Calculated properties

We ran DD-RSH-CAM on As_Al⁰ (site 4 of 6) in ordered In0.25Al0.75P0.625As0.375 (P3m1) (64-atom simulation cell) and found that its calculated widest DOS gap near the Fermi level E_F is 0.559 eV and its calculated energy gap between occupied and unoccupied states is 0.559 eV.
We ran r²SCAN on Ti_i⁰ in RbTi5Se8 (C2/m) (28-atom simulation cell) and found that its largest host-atom relaxation distance is 0.449 Å.
When the Ca4Mg(110) surface (P-421c) (19.9 Å thick) is calculated with vdW-DF2 (remark: doubtful: it includes the strain energy of another functional's geometry), the surface energy per unit area is 0.4 J/m2.
We ran r²SCAN on Zn_Cd⁰ in CdZn2SSe2 (I-4m2) (30-atom simulation cell) and found that its avg. 1NN radial relaxation around the defect (+ outward, − inward) is -0.151 Å and its largest host-atom relaxation distance is 0.151 Å.
When Sc3Ru2Ni (P4/mmm) is calculated with HSE, the mean atomic volume is 16 Å^3/atom.
We ran r²SCAN on the Sr2HfSnO6(100) surface (I4/m) (11.4 Å thick) and found that its CBM depth below vacuum is 3.1 eV.
When SrAgCrTe3 (P21/m) is calculated with PET-OMat-S (machine-learned potential), the G_VRH is 12.72 GPa, the modulus of elasticity (Hill average) is 33.59 GPa, the Poisson's ratio (Hill) is 0.321, the polycrystalline longitudinal sound velocity is 2.771 km s⁻¹, the shear sound speed (polycrystalline) is 1.424 km s⁻¹ and the Debye temperature from elastic constants is 156.7 K.
We ran HSE on the SrAu4CuGa2(10-10) surface (R-3m) (3.8 Å thick) (remark: doubtful: it includes the strain energy of another functional's geometry) and found that its surface energy per unit area is 0.8 J/m2.